cubic CrSeCl [F-43m] by DFT (PBE) -> net spin moment 0.00 Bohr magnetons per atom
rhombohedral NaAs2O3Cl [R3m] by HSE06 hybrid DFT -> calculated minimum direct energy gap 5.53 eV
K2GeCl6 [I4/m] by HSEsol -> net spin moment 0.00 Bohr magnetons per atom
cubic Ca3NF3 [Pm-3m] by r2SCANh -> calculated bandgap energy 3.26 eV
orthorhombic HfRuSi [Ima2] by DFT (PBE) -> volume per atom 15.7 Å3/atom
cubic Ti2FeCu3Al2 [Pn-3m] by r2SCAN meta-GGA -> volume per atom 13.3 Å3/atom
monoclinic Cs2Pb2(CO3)2(O2) [C2/m] by r2SCAN meta-GGA -> volume per atom 19.2 Å3/atom
trigonal Ta3C2 [P-3m1] by r2SCAN meta-GGA -> net spin moment 0.00 Bohr magnetons per atom